Computed values

Within PBEsol, the band of the C-C stretch of CH3 bonded to C (mixed with the rock of CH3 bonded to C; bend of CH bonded to two C and Ru; the lower in wavenumber of 2 such; one mode per cell) at the reacting site after the step O-H* + Ru(EtCp)(dmpd) → O-Ru(EtCp)* + Hdmpd (dmpd = 2,4-dimethylpentadienyl) on hydroxylated (-111) surface of monoclinic HfO2 with 2.3 terminal OH/nm² and 2.3 bridging OH/nm² (1.3 nm² cell) (remark: the product may have lower forms) is found to have a mean length of the bonds involved in the stretch of 1.519 angstrom. The reaction O-Ga(NMe2)2* + NH3 → O-Ga(NH2)(NMe2)* + HNMe2 (co-reactant's ligand exchange; following O-H* + Ga(NMe2)3 → O-Ga(NMe2)2* + HNMe2; the grafted Ga is bonded to one O and one OH of the surface) on α-cristobalite SiO2(101) with 4.9 single silanols per nm² (1.63 nm² cell) was studied in r²SCAN+rVV10 (remark: not checked against measurements), where its reaction energy from separated reactants to separated products equals 0.61 eV, its energy of reaction ΔEr at the most favourable site studied (reactants and products both separated) equals 0.02 eV, its E(adsorbed products before desorption) − E(separated reactants) equals -0.90 eV and its energy cost of releasing the product molecule from the surface into the gas phase equals 1.51 eV.